Calculated properties

| crystal | symmetry | case | theory | remark | result |
|---|---|---|---|---|---|
| Li2O | P42/mnm | S substituting for O, 1 in 8 | DFT (PBEsol) | - | substitution energy 2.55 eV |
| tetragonal Pb5Se2Te3(100) | #139 | 8.9 Å film | r2SCAN meta-GGA | - | electron affinity (EA) 3.78 eV |
| K2AuBr4 | P4/mmm | neutral Br vacancy, 28-atom cell, from the pure elements | vdW-DF3-opt2 | doubtful: it includes the strain energy of another functional's geometry | formation enthalpy 1.41 eV |
| tetragonal intermetallic CoNi2CuAl4 | #99 | - | DFT (PBEsol) | - | lattice constant a 2.875 angstrom; lattice parameter c 11.51 angstrom |
| cubic SrGeF6 (strontium hexafluorogermanate) | #225 | (110)-oriented surface, 8.9 Å film | r2SCAN meta-GGA | - | E_vac − E_VBM 8.13 eV |
| tetragonal hafnium niobium silver germanide Hf3NbAg4Ge8 | #107 | - | PBEsol+DMFT | - | largest long-lived d-shell local moment in the paramagnetic state 0.070 Bohr magnetons; maximum equal-time d-shell moment 1.743 Bohr magnetons; quasiparticle mass enhancement factor m*/m_b 1.016 |
| tetragonal intermetallic AgAl(100) | #129 | 7.1 Å film | r²SCAN+D3(BJ)+SOC | doubtful | N(E) within ~0.2 eV of E_F 0.320 states/eV per atom |
| monoclinic intermetallic CoCuAl | #11 | neutral cobalt vacancy, 24-atom cell | rMS-RPBEl | - | N(E) within ~0.4 eV of E_F 0.483 states/eV per atom; electron spin polarization in an energy window around E_F -39.05 %; total spin moment per cell 11.01 Bohr magnetons; maximum site-projected spin moment 1.693 Bohr magnetons |
| orthorhombic yttrium scandium antimonide YScSb2(100) | #59 | 8.4 Å film | DFT-LDA | doubtful: it includes the strain energy of another functional's geometry | γ_surf 1.25 J m⁻² |
| tetragonal intermetallic NbRh2Pt | #123 | - | DFT-LDA | - | N(E) within ~0.4 eV of E_F 0.592 states/eV per atom |
| Hf2Ti2Se7Te | Pm | sheet, 1 layer | r²SCAN+D3(BJ) | - | average nearest-neighbour interatomic distance 2.603 angstrom; distance between the outermost atomic planes 3.458 angstrom; lattice constant a 3.674 angstrom; unit cell dimension b 12.78 angstrom |
| Rb2TaF2Br4 | C2/m | (110) surface, 11.9 Å film | HSE03+SOC | - | WF 3.80 eV |